Calculated properties

- Ca3Si2B14 (space group #139), NM calculation: DFT (r2SCAN) shear modulus 85 GPa, Young's modulus 213 GPa
- AgZnI3 (space group Cm): r²SCAN+rVV10 shear modulus 8 GPa, Young's modulus 21 GPa
- Ce2Os3Pt (space group #194), NM calculation: DFT-PBE shear modulus 38 GPa, Young's modulus 108 GPa
- MgAgAu (space group #156): DFT (r2SCAN) shear modulus 18.8 GPa, Young's modulus 53 GPa